DFT results

PET-OMat-S (machine-learned potential) run on MnBSn (P2_1/m) finished: bulk modulus K = 70 GPa
PET-OMat-S (machine-learned potential) run on Fe2PtPd3Ir2 (Pmmm) finished: bulk modulus K = 179 GPa
GGA-PBEsol run on Hf3V2C3N2 (I4/mmm), at the lattice parameters of Hf3Nb2C3N2 finished: bulk modulus K = 197 GPa
HSE03 run on WRe4Al (F-43m) finished: bulk modulus K = 304 GPa
GGA-PBEsol run on HfPdCu (I4mm) finished: bulk modulus K = 168 GPa
MACE-MPA-0 (machine-learned potential) run on Cd2Be3S5 (I-4m2) finished: bulk modulus K = 69 GPa
r²SCAN run on Ca2NiN2 (C2/m) finished: bulk modulus K = 80 GPa
SevenNet-0 (machine-learned potential) run on Nb7Rh6 (R-3m) finished: bulk modulus K = 201 GPa